{"compound": "(001)Si/SiO2 structure (model no. 2)", "system": "Si atom (bonded to 1 O at 1.68 Å and 3 Si at 2.36 to 2.38 Å; 1.9 Å from the defect's centre; 2.6 Å into the Si from the interface) at a regular Si-Si bond with added Cl (charge 0; spin moment 1 μB; 1.0 Å into the Si from the interface) in a stack", "method": "r2SCAN ΔSCF on HSE06 geometries", "remark": "atoms' shifts narrowly missed their lab check; one small model of the interface; the mean of any spin-split line; the named bond stays whole, and another breaks; the frozen core made Si's shifts 12% too large in test molecules", "Si 2p CLS vs. the same atom with the defect absent [eV]": 0.08}
{"compound": "zinc-blende gallium arsenide", "space_group": "F-43m", "system": "magnesium–silicon complex (Mg_Ga–Si_Ga), charge 0, atom: Si with 4 As at 2.35 to 2.40 Å, part of the defect", "method": "r2SCAN ΔSCF", "remark": "such values missed their lab check; one k-point can split like atoms by about 0.3 eV; the frozen core may make Si's shifts 10 to 20% too large", "Si 2p core-level shift with respect to Si_Ga in the +1 charge state [eV]": -0.26, "Si 2p initial-state CLS vs. Si_Ga (q = +1) [eV]": -0.27, "core-hole screening contribution to the Si 2p binding-energy shift with respect to substitutional Si_Ga with charge +1 [eV]": 0.01}
{"compound": "Hf0.5Zr0.5O2/SiO2/Si(001)", "system": "Si atom (bonded to 3 O at 1.62 to 1.65 Å and 1 Si at 2.42 Å; 1.6 Å from the defect's centre; 2.6 Å into the amorphous SiO2 from the Si/SiO2 interface at the channel's lower face) at an O vacancy (charge 0; 2.3 Å into the amorphous SiO2 from the SiO2/Hf0.5Zr0.5O2 interface nearest the channel's lower face) in a stack", "method": "PBEsol ΔSCF on HSE06 geometries", "remark": "atoms' shifts narrowly missed their lab check; one small model of the interface; includes a wider rearrangement of the stack; the frozen core made Si's shifts 12% too large in test molecules", "Si 2p CLS vs. the same atom with the defect absent [eV]": -0.87, "Si 2p ΔBE, initial-state part (with defect minus without, same atom) [eV]": -0.44, "contribution of final-state screening to the silicon 2p XPS shift compared with the same atom without the defect [eV]": -0.43}
{"compound": "model 3 of the polar SiO2/4H-SiC interfaces", "system": "Si atom (bonded to 4 C at 1.87 to 1.90 Å; 5.8 Å from the defect's centre; 6.4 Å into the 4H-SiC from the interface at the C face (000-1) of 4H-SiC) at interstitial H (charge +1; 4.5 Å into the 4H-SiC from the interface at the Si face (0001) of 4H-SiC) in a stack", "method": "r2SCAN ΔSCF on HSE06 geometries", "remark": "atoms' shifts narrowly missed their lab check; one small model of the interface; the frozen core made Si's shifts 12% too large in test molecules", "Si 2p CLS vs. the same atom with the defect absent [eV]": 0.27}
{"compound": "SiO2 on the (001) surface of Si0.5Ge0.5 constrained in plane to the silicon lattice", "system": "Si atom (bonded to 3 O at 1.62 to 1.65 Å and 1 Si at 2.63 Å; 1.4 Å from the defect's centre; 3.3 Å into the amorphous SiO2 from the interface) at an O vacancy (charge 0; 3.0 Å into the amorphous SiO2 from the interface) in a stack", "method": "HSE06 ΔSCF", "remark": "atoms' shifts narrowly missed their lab check; one small model of the interface; the alloy is an ordered stand-in; the frozen core made Si's shifts 12% too large in test molecules", "Si 2p CLS vs. the same atom with the defect absent [eV]": -0.67}
{"compound": "zinc-blende SiGe", "space_group": "F-43m", "system": "Ru on Si's site, an ordered alloy, charge 0, atom: Si with 4 Ge at 2.40 to 2.41 Å, 3.9 Å from the defect", "method": "PBEsol ΔSCF on r2SCAN geometries", "remark": "such values missed their lab check; metastable, as the same atoms form a lower defect; one k-point can split like atoms by about 0.3 eV; the frozen core may make Si's shifts 10 to 20% too large", "Si 2p core-level binding energy shift from the defect-free crystal [eV]": -0.10}
{"compound": "4H-silicon carbide", "system": "silicon–oxygen complex (Si_C–O_i), 4H polytype, charge -2, on the C site with 4 Si at 1.88 to 1.90 Å, atom: Si with 4 Si at 2.13 to 2.16 Å and 1 O at 2.21 Å, part of the defect", "method": "r2SCAN ΔSCF", "remark": "such values missed their lab check; the frozen core may make Si's shifts 10 to 20% too large", "Si 2p BE shift referenced to the mean over Si sites in the pristine host [eV]": -4.04, "initial-state term of ΔE_B(Si 2p) (reference: mean over Si sites in the perfect lattice) [eV]": -3.66, "core-hole screening component of the Si 2p XPS chemical shift with respect to the mean over silicon sites in the defect-free crystal [eV]": -0.38}
{"compound": "interface model of monoclinic HfO2(001) on a-SiO2", "system": "Si atom (bonded to 4 O at 1.59 to 1.71 Å; 2.3 Å from the defect's centre; 1.5 Å into the amorphous SiO2 from the interface) at interstitial H (charge +1; 3.3 Å into the amorphous SiO2 from the interface) in a stack", "method": "r2SCAN ΔSCF on HSE06 geometries", "remark": "atoms' shifts narrowly missed their lab check; one small model of the interface; the frozen core made Si's shifts 12% too large in test molecules", "core-level shift (CLS) of Si 2p from its mean binding energy inside the pristine (defect-free) amorphous SiO2 [eV]": 0.86}
{"compound": "SiO2 on the (110) surface of Si0.75Ge0.25 constrained in plane to the silicon lattice", "system": "Si atom (bonded to 1 F at 1.58 Å and 3 O at 1.60 to 1.61 Å; bonded to the added F; 5.9 Å into the amorphous SiO2 from the interface) at an O dangling bond (backed by one Si) with F in place of the O (charge 0; 5.8 Å into the amorphous SiO2 from the interface) in a stack", "method": "HSE06 ΔSCF", "remark": "atoms' shifts narrowly missed their lab check; one small model of the interface; the frozen core made Si's shifts 12% too large in test molecules; includes this model's interface dipole", "Si 2p core-level shift relative to the mean binding energy inside defect-free Si0.75Ge0.25 [eV]": 4.25}
{"compound": "HfO2/SiO2 on Si(001)", "system": "Si atom (bonded to 1 O at 1.61 Å and 3 Si at 2.32 to 2.33 Å; bonded to the added O; 5.6 Å into the Si from the Si/SiO2 interface at the channel's upper face) at interstitial O (charge 0; 6.5 Å into the Si from the Si/SiO2 interface at the channel's upper face) in a stack", "method": "HSE06 ΔSCF", "remark": "atoms' shifts narrowly missed their lab check; one small model of the interface; the frozen core made Si's shifts 12% too large in test molecules", "BE(Si 2p) − mean BE(Si 2p inside defect-free Si) [eV]": 0.55}
{"compound": "amorphous InGaZnO4 capped with amorphous SiO2 (model no. 2)", "system": "Si atom (bonded to 4 O at 1.60 to 1.80 Å; 3.3 Å from the defect's centre; 1.6 Å into the amorphous SiO2 from the interface) at an O vacancy with added H (charge +3; 0.3 Å into the amorphous InGaZnO4 from the interface) in a stack", "method": "PBEsol ΔSCF on HSE06 geometries", "remark": "atoms' shifts narrowly missed their lab check; one small model of the interface; includes a wider rearrangement of the stack; atoms move off their sites; the passivant doesn't stay bonded at the defect; the frozen core made Si's shifts 12% too large in test molecules", "Si 2p CLS vs. the same atom with the defect absent [eV]": 1.43, "Si 2p ΔBE, initial-state part (with defect minus without, same atom) [eV]": 1.32, "contribution of final-state screening to the silicon 2p XPS shift compared with the same atom without the defect [eV]": 0.11}
{"compound": "HfO2/SiO2 on Si0.75Ge0.25(001) pseudomorphically strained to Si", "system": "Si atom (bonded to 2 H at 1.48 to 1.50 Å, 1 O at 1.65 Å and 1 Ge at 2.38 Å; bonded to the added H; 0.3 Å into the amorphous SiO2 from the Si0.75Ge0.25/SiO2 interface at the channel's lower face) at interstitial H (charge -1; 1.3 Å into the amorphous SiO2 from the Si0.75Ge0.25/SiO2 interface at the channel's lower face) in a stack", "method": "PBEsol ΔSCF on HSE06 geometries", "remark": "atoms' shifts narrowly missed their lab check; one small model of the interface; the alloy is an ordered stand-in; the frozen core made Si's shifts 12% too large in test molecules; includes this model's interface dipole", "Si 2p core-level shift relative to the mean binding energy inside defect-free Si0.75Ge0.25 [eV]": 0.65, "Si 2p core-level shift in the initial-state approximation, relative to the average for atoms inside the Si0.75Ge0.25 in the absence of the defect [eV]": -0.12, "Si 2p CLS, final-state term (zero at the mean line inside defect-free Si0.75Ge0.25) [eV]": 0.77}
{"compound": "alpha-alumina", "system": "calcium–silicon complex (Ca_Al–Si_Al), charge 0, atom: Si with 6 O at 1.81 to 1.83 Å, part of the defect", "method": "PBEsol ΔSCF on r2SCAN geometries", "remark": "such values missed their lab check; the frozen core may make Si's shifts 10 to 20% too large", "Si 2p core-level shift with respect to Si_Al in the +1 charge state [eV]": -0.57}
{"compound": "pseudomorphic Si0.5Ge0.5/Si(001)", "system": "Si atom (bonded to 3 Si at 2.35 to 2.63 Å and 1 Ge at 2.40 Å; 2.1 Å from the defect's centre; 2.1 Å into the Si0.5Ge0.5 from the interface) at a Ge vacancy (charge -2; 3.5 Å into the Si0.5Ge0.5 from the interface) in a stack", "method": "HSE06 ΔSCF", "remark": "atoms' shifts narrowly missed their lab check; one small model of the interface; the frozen core made Si's shifts 12% too large in test molecules", "Si 2p CLS vs. the same atom with the defect absent [eV]": -0.74}
{"compound": "SiO2 on the polar faces of GaN", "system": "Si atom (bonded to 3 O at 1.62 to 1.64 Å and 1 Si at 2.39 Å; 1.7 Å from the defect's centre; 4.3 Å into the amorphous SiO2 from the interface at the N face (000-1) of GaN) at an O vacancy (charge 0; 2.7 Å into the amorphous SiO2 from the interface at the N face (000-1) of GaN) in a stack", "method": "r2SCAN ΔSCF on HSE06 geometries", "remark": "atoms' shifts narrowly missed their lab check; one small model of the interface; the frozen core made Si's shifts 12% too large in test molecules", "Si 2p CLS vs. the same atom with the defect absent [eV]": -0.66}
{"compound": "Si3N4 on the polar faces of Al0.25Ga0.75N", "system": "Si atom (bonded to 2 N at 1.81 to 1.85 Å and 2 Si at 2.25 to 2.32 Å; 1.1 Å from the defect's centre; 3.7 Å into the amorphous Si3N4 from the interface at the N face (000-1) of Al0.25Ga0.75N) at an N vacancy (charge -1; 3.7 Å into the amorphous Si3N4 from the interface at the N face (000-1) of Al0.25Ga0.75N) in a stack", "method": "PBEsol ΔSCF on HSE06 geometries", "remark": "atoms' shifts narrowly missed their lab check; one small model of the interface; the frozen core made Si's shifts 12% too large in test molecules", "core-level shift (CLS) of Si 2p from its mean binding energy inside the pristine (defect-free) amorphous Si3N4 [eV]": -1.18, "initial-state contribution to the Si 2p core-level shift relative to the mean line position inside defect-free amorphous Si3N4 [eV]": -0.79, "final-state relaxation component of the silicon 2p photoemission shift from the average line inside the amorphous Si3N4 before the defect is introduced [eV]": -0.39}
{"compound": "cubic Y2O3", "space_group": "Ia-3", "system": "Ge on Y's site next to Si on Y's site, charge +2, on the Y site with 6 O at 2.25 to 2.33 Å, atom: Si with 4 O at 1.66 to 1.69 Å, part of the defect", "method": "r2SCAN ΔSCF", "remark": "such values missed their lab check; the frozen core may make Si's shifts 10 to 20% too large", "Si 2p core-level shift with respect to Si_Y in the +1 charge state [eV]": 0.03, "Si 2p initial-state CLS vs. Si_Y (q = +1) [eV]": 0.02, "core-hole screening contribution to the Si 2p binding-energy shift with respect to substitutional Si_Y with charge +1 [eV]": 0.01}
{"compound": "hexagonal lanthanum oxide", "space_group": "P-3m1", "system": "silicon–silicon complex (Si_La–Si_La), charge 0, atom: Si with 3 O at 1.72 to 1.81 Å and 1 La at 3.23 Å, part of the defect", "method": "HSE06 ΔSCF on r2SCAN geometries", "remark": "such values missed their lab check; the frozen core may make Si's shifts 10 to 20% too large", "Si 2p core-level shift with respect to Si_La in the +1 charge state [eV]": -1.61}
{"compound": "amorphous SiO2 with an orthorhombic Hf0.5Zr0.5O2(100) overlayer", "system": "Si atom (bonded to 3 O at 1.63 to 1.64 Å and 1 Si at 2.33 Å; 1.3 Å from the defect's centre; 5.2 Å into the amorphous SiO2 from the interface) at an O vacancy (charge 0; 5.8 Å into the amorphous SiO2 from the interface) in a stack", "method": "HSE06 ΔSCF", "remark": "atoms' shifts narrowly missed their lab check; one small model of the interface; the alloy is an ordered stand-in; the frozen core made Si's shifts 12% too large in test molecules", "core-level shift (CLS) of Si 2p from its mean binding energy inside the pristine (defect-free) amorphous SiO2 [eV]": -0.79}